Calculated properties

Cs2NaSbF6 (#160); HSE06 hybrid DFT; calculated VBM–CBM gap 4.4 eV
Ba2TiO4 (#63); r2SCAN meta-GGA; calculated VBM–CBM gap 2.5 eV
K2Na(SCN)3 (#161); HSE06 hybrid DFT; calculated VBM–CBM gap 5.5 eV
ZnMo3S4 (#1); evGW0; calculated VBM–CBM gap 1.3 eV
KTi3TaO9 (Pmn21); HSE06 hybrid DFT; calculated VBM–CBM gap 4.5 eV
Rb2Pt3S4 (#69); HSE06 hybrid DFT; calculated VBM–CBM gap 2.4 eV
BaLaO(BO3) (#187); HSE06 hybrid DFT; calculated VBM–CBM gap 4.5 eV
Ti3Tc3BP2 (P-62m); r2SCAN meta-GGA; calculated VBM–CBM gap 0.0 eV